Computed values

GeSeF (C2/m) by r2SCAN+rVV10 => elastic modulus c44 10.9 GPa, elastic modulus c55 5.4 GPa, elastic modulus c66 10.5 GPa, elastic modulus c15 1.8 GPa, elastic modulus c25 -2.5 GPa, elastic modulus c35 -6.6 GPa
SnRuS (P21/c) by DFT-r2SCAN => elastic modulus c46 -5.5 GPa
Mg5MnS6 (C2/m) by DFT-r2SCAN => elastic modulus c44 54.2 GPa, elastic modulus c55 54.2 GPa, elastic modulus c66 55.9 GPa, elastic modulus c15 2.4 GPa, elastic modulus c25 -2.5 GPa, elastic modulus c35 0.0 GPa
ScZr3P4 (P2/c) by DFT-r2SCAN => elastic modulus c44 110 GPa, elastic modulus c55 111 GPa, elastic modulus c66 81.8 GPa, elastic modulus c15 -39.0 GPa, elastic modulus c25 37.5 GPa, elastic modulus c35 -0.7 GPa
Pd4CuAg4 (I4/mmm) by DFT-r2SCAN => elastic modulus c11 223 GPa, elastic modulus c12 82.2 GPa, elastic modulus c13 123 GPa, elastic modulus c33 176 GPa, elastic modulus c44 65.0 GPa, elastic modulus c66 23.1 GPa
Mg2Ga2Se3S2 (P-3m1) by r2SCAN+rVV10 => elastic modulus c11 108 GPa, elastic modulus c12 36.5 GPa, elastic modulus c13 14.6 GPa, elastic modulus c33 56.2 GPa, elastic modulus c44 14.6 GPa, elastic modulus c14 1.1 GPa
Cr2RuN (R3m) by DFT-r2SCAN => elastic modulus c11 405 GPa, elastic modulus c12 96.2 GPa, elastic modulus c13 114 GPa, elastic modulus c33 465 GPa, elastic modulus c44 117 GPa, elastic modulus c14 -2.6 GPa
La6As2PSe3 (C2/m) by r2SCAN+rVV10 => elastic modulus c46 -10.9 GPa